Simulation summary

Crystal & Symmetry & Case & Functional & Remark & Surface energy σ [J m⁻²] \\
\hline
Cu5Ni & Cmmm & (010)-oriented surface, 10.6 Å film & PBEsol & - & 1.84 \\
AsIn2P & R3m & (11-20)-oriented surface, 8.6 Å film & PBEsol & doubtful: it includes the strain energy of another functional's geometry & 0.59 \\
Cu2Pt & C2/m & (100)-oriented surface, 11.9 Å film & PBE & - & 1.75 \\
HgMg4Te5 & I-4 & (100)-oriented surface, 10.2 Å film & SevenNet-0 (machine-learned potential) & - & 0.42 \\
CdCoF4 & Cmmm & (010) surface, 3.5 Å film & MACE-MPA-0 (machine-learned potential) & - & 0.44 \\
CoNiPdPt & P4mm & (110)-oriented surface, 3.8 Å film & EAM (force field) & - & 2.19 \\
CdO2Zn & Cm & (010)-oriented surface, 5.1 Å film & PBE & - & 0.76 \\
MoNiRu & C2/m & (001)-oriented surface, 12.0 Å film & MACE-MPA-0 (machine-learned potential) & - & 2.92 \\
C2TaV & P4/mmm & (110)-oriented surface, 6.5 Å film & PET-OMAD-S (machine-learned potential) & - & 1.48 \\
α-GeTe & R3m & (11-20)-oriented surface, 16.9 Å film & PBE & - & 0.25 \\
Ni2AuIn2 & P3m1 & (11-20) surface, 6.4 Å film & PBEsol & - & 1.19 \\
GeSc & Cmcm & (010)-oriented surface, 10.1 Å film & PBE & - & 1.00 \\